Simulation summary

Formula	Symmetry	Case	Functional	Remark	Result
Cs3NbO4	I-42m	-	HSE06 hybrid DFT	-	calculated smallest direct gap 4.680 eV; shear modulus (Hill average) 7.56 GPa; Young's modulus (Hill average) 20.72 GPa; elastic constant C11 36.30 GPa; elastic constant C12 19.95 GPa; elastic constant C13 23.30 GPa
YLuN2 (yttrium lutetium nitride)	P-3m1, #164	at 4 GPa	optB88-vdW	doubtful: the gap is so narrow that the bands may be crossed or inverted	calculated smallest direct gap 0.546 eV
ZnAl2SnN4 (zinc aluminum tin nitride)	Pm, #6	+2% biaxial strain in the (001) plane, other dimensions held	DFT (PBEsol)	-	calculated smallest direct gap 0.663 eV
Na2SnTe3	Cmc21	-	PBE0-1/3	-	calculated smallest direct gap 2.883 eV
TaPbNO2	P4/mmm, #123	on the lattice of BaTaNO2	GW (G₀W₀@PBE)	-	calculated smallest direct gap 1.304 eV
Li2AgAuAs4	P1	-	r2SCAN meta-GGA	-	calculated smallest direct gap 0.747 eV
Hg2K2STeSe	Cm, #8	-	HSE06 hybrid DFT	-	calculated smallest direct gap 1.349 eV
ordered In0.5Ga0.5S0.25Se0.75	Pm, #6	-2.4% biaxial strain in the (001) plane	HSE06+D3	-	calculated smallest direct gap 2.059 eV; hole mass (harmonic mean over directions) 0.410 m_e